First-principles data

KMn(CN)3 [P21/c] by r2SCAN meta-GGA => average on-site IFC (K) 22 N/m, average on-site IFC (Mn) 310 N/m, average on-site IFC (C) 658 N/m, average on-site IFC (N) 589 N/m
WFeMn2O6 [P1] by r2SCAN+U => average on-site IFC (Mn) 139 N/m, average on-site IFC (Fe) 146 N/m, average on-site IFC (W) 584 N/m, average on-site IFC (O) 200 N/m